2H-SnS2 (P-3m1), carriers: electrons | PBEsol, with HSE06's band energies (remark: not converged) | electron mobility along the c axis of a tetragonal, trigonal or hexagonal crystal: 76 cm²/(V s)